Computed values

AlN, nearest-neighbor S_N–Ga_Al pair, charge 0, spin 1/2, about Cs symmetry, nucleus: Al with 4 N at 1.86 to 1.91 Å, 3.31 Å from the atom with the most spin by HSE06 (remark: the isotropic part lacks core polarization) → smallest-magnitude principal value of the ²⁷Al hyperfine tensor 35.5 MHz, principal ²⁷Al hyperfine coupling of second-largest magnitude 35.7 MHz, largest-magnitude principal value of the ²⁷Al hyperfine tensor 40.6 MHz